r2SCAN+U gives Mg₂NiTa₂O₈ [C2/c] a ⟨V_Bader⟩(Mg) of 4.7 Å3, a ⟨V_Bader⟩(Ni) of 8.9 Å3, a ⟨V_Bader⟩(Ta) of 9.3 Å3 and a ⟨V_Bader⟩(O) of 13.2 Å3.

r²SCAN predicts that Nb2WSi6 [C222] has a ⟨V_Bader⟩(Nb) of 13.3 Å3, a ⟨V_Bader⟩(W) of 15.8 Å3 and a ⟨V_Bader⟩(Si) of 14.1 Å3.

r2SCAN+rVV10 predicts that C3H6CdO6 [C2/c] has a ⟨V_Bader⟩(Cd) of 14.3 Å3, a ⟨V_Bader⟩(H) of 3.2 Å3, a ⟨V_Bader⟩(C) of 6.3 Å3 and a ⟨V_Bader⟩(O) of 16.2 Å3.

r²SCAN gives Ti₆CrRu₅ [Immm] a ⟨V_Bader⟩(Ti) of 9.4 Å3, a ⟨V_Bader⟩(Cr) of 14.7 Å3 and a ⟨V_Bader⟩(Ru) of 20.3 Å3.

r²SCAN predicts that LaY2Rh [Cmcm] has a ⟨V_Bader⟩(La) of 31.4 Å3, a ⟨V_Bader⟩(Y) of 24.6 Å3 and a ⟨V_Bader⟩(Rh) of 35.2 Å3.

r2SCAN+rVV10 gives NaTlBeI₄ [P2₁/m] a ⟨V_Bader⟩(Na) of 10.8 Å3, a ⟨V_Bader⟩(Tl) of 32.6 Å3, a ⟨V_Bader⟩(Be) of 2.7 Å3 and a ⟨V_Bader⟩(I) of 49.7 Å3.

r²SCAN predicts that Y2Ir2Zn [C2/c] has a ⟨V_Bader⟩(Y) of 15.4 Å3, a ⟨V_Bader⟩(Ir) of 26.7 Å3 and a ⟨V_Bader⟩(Zn) of 16.7 Å3.

r²SCAN gives Ba₃ZnGe₃ [C2/m] a ⟨V_Bader⟩(Ba) of 29.5 Å3, a ⟨V_Bader⟩(Zn) of 21.2 Å3 and a ⟨V_Bader⟩(Ge) of 32.8 Å3.

r²SCAN predicts that CaAl₂O₄ [P2₁/c] has a ⟨V_Bader⟩(Ca) of 12.5 Å3, a ⟨V_Bader⟩(Al) of 3.5 Å3 and a ⟨V_Bader⟩(O) of 17.0 Å3.

r²SCAN predicts that HfZrBiP [P-6m2] has a ⟨V_Bader⟩(Hf) of 14.8 Å3, a ⟨V_Bader⟩(Zr) of 15.1 Å3, a ⟨V_Bader⟩(Bi) of 32.8 Å3 and a ⟨V_Bader⟩(P) of 23.9 Å3.

r2SCAN+rVV10 predicts that K2TiSb2Se6 [C2/m] has a ⟨V_Bader⟩(K) of 22.2 Å3, a ⟨V_Bader⟩(Ti) of 10.1 Å3, a ⟨V_Bader⟩(Sb) of 21.5 Å3 and a ⟨V_Bader⟩(Se) of 35.4 Å3.

r²SCAN gives LaTiP₂ [R-3m] a ⟨V_Bader⟩(La) of 21.1 Å3, a ⟨V_Bader⟩(Ti) of 10.5 Å3 and a ⟨V_Bader⟩(P) of 25.6 Å3.